First-principles data

We ran PBEsol on a Mo atom occupying a Ga lattice site (MoGa) in zinc blende GaAs [No. 216] (charge +1, 2 unpaired electrons) (remark: from a small supercell, whose images affect the defect strongly) and found that its Mo–As distance to the 4 nearest As neighbors is 2.44 Å and its longitudinal force constant Φ_L(Mo–As) for the 4 As atoms nearest to Mo is 9.0 eV/Å².